Simulation summary

The etch step (*O)2SiF2 + CF2(g) → (*O)SiF2-CF2-*O (CF2 inserting into the Si-O back bond) on α-quartz SiO2(0001) with a surface F density of 9.7 nm⁻² (1.44 nm² surface cell) was studied in transition-state theory on RPBE//r²SCAN+rVV10 (remark: r2SCAN+rVV10 missed its lab check on barriers), where its log10 of the rate of crossing the barrier in s⁻¹ (from the gas at 1 Torr, per free site, 25 °C) equals -21.9, its log10 of the rate of crossing the barrier in s⁻¹ (from the gas at 1 Torr, per free site, 250 °C) equals -12.3 and its log10 of the rate of crossing the barrier in s⁻¹ (from the gas at 1 Torr, per free site, 600 °C) equals -7.0.